According to r2SCAN+rVV10, a surface Al atom (bonded to 5 O, and to P of the adsorbate; 2.0 Å below the adsorbate-free surface's top heavy atom) beside intact adsorbed PH3 on amorphous Al2O3 with 7.2 OH per nm² (coverage 0.90 per nm²) (remark: one small patch, and a learned potential made the glass; the surface is metastable, as it has a lower form) has a shortest Al–O bond of 1.82 Å, a largest bond length d(Al–O) of 2.00 Å and an Al–P bond length to the adsorbate of 2.64 Å.